First-principles data

Au$_4$Rb$_4$SeS$_3$ [Imm2, no. 44] was studied in PET-OMAD-S (machine-learned potential), where its transverse speed of sound in a polycrystal equals 1.060 km/s and its elastic Debye temperature equals 113.5 K.
Mg$_2$GaGe [R3m, no. 160] was studied in HISS, where its density of states within about 0.2 eV of the Fermi level equals 0.313 states/eV per atom and its mean Fermi velocity equals 9.556 10⁵ m/s.